crystal & case & functional & remark & quadrupole coupling C_Q of ⁷¹Ga [MHz] \\
\hline
InGaZnO$_4$ quenched into the amorphous state at 3 K ps⁻¹ & Ga atom (bonded to 5 O; 3.78 Å from the defect) at an O vacancy holding two H (charge +2; as one H on metal and a hydroxyl; the missing O was bonded to 1 In, 1 Ga and 2 Zn; nearest metals Ga at 1.9 Å, Zn at 2.1 Å, Zn at 2.5 Å, In at 2.6 Å and Ga at 3.5 Å) & HSE06 on r2SCAN geometries & such values missed their lab check; a learned potential made the glass; includes a lasting rearrangement of the glass & -17.7 \\
amorphous In-Ga-Zn oxide (In:Ga:Zn = 1:3:2) & Ga atom (bonded to 4 O; 3.95 Å from the defect) at an O vacancy (charge 0; the missing O was bonded to 1 In, 1 Ga and 2 Zn; nearest metals Ga at 1.4 Å, Zn at 1.4 Å, In at 2.5 Å, Zn at 2.7 Å and Zn at 3.4 Å) & HSE06 on r2SCAN geometries & such values missed their lab check; a learned potential made the glass & 19.8 \\
amorphous indium gallium oxide with an atomic In:Ga ratio of 1:1 & Ga atom (bonded to 4 O; 3.34 Å from the defect) at interstitial H (charge +1; as a hydroxyl; nearest metals Ga at 2.4 Å, In at 2.7 Å, In at 2.8 Å, Ga at 3.1 Å and Ga at 3.3 Å) & HSE06 on r2SCAN geometries & such values missed their lab check; a learned potential made the glass; the sign means little, as η is near 1 & -4.1 \\
In-Ga-Zn oxide (amorphous, 3:1:1 metal atomic ratio) & Ga atom (bonded to 4 O at 1.80 to 1.86 Å), defect-free quenched configuration #2 & LAK on r2SCAN geometries & such values missed their lab check; a learned potential made the glass & 25.5 \\
amorphous Ga2O3 & Ga atom (bonded to 4 O; to 5 O without the defect; 3.10 Å from the defect) at interstitial H (charge -1; as a hydroxyl; nearest metals Ga at 2.0 Å, Ga at 2.5 Å, Ga at 2.5 Å, Ga at 3.1 Å and Ga at 3.7 Å) & HSE06 on r2SCAN geometries & such values missed their lab check; a learned potential made the glass; metals trap two of the electrons, and in HSE06 such forms are almost never as stable as charge +1 & 21.8 \\